Calculated properties

compound; space group; functional; net magnetic moment [μB/atom]
CuCd2AlSe4; I-42m; r²SCAN; 0.00